First-principles data

Formula	Space group	Functional	Remark	Formation energy from the elements [eV atom⁻¹]
bismuth iron oxide (Bi$_2$Fe$_4$O$_9$)	Pbam	r2SCAN+rVV10	not the ground state; doubtful: it includes the strain energy of another functional's geometry	-1.51
Ag-Cu-In compound Ag$_2$CuIn$_4$	C2/m	r2SCAN+SOC	doubtful: it includes the strain energy of another functional's geometry	-0.03
Cu$_3$AgCd$_2$Ge$_2$S$_4$Se$_4$	C2	PET-OMat-S (machine-learned potential)	-	-0.36
Hf$_2$TeS$_3$Cl$_4$	Cm	LDA	doubtful: it includes the strain energy of another functional's geometry	-1.51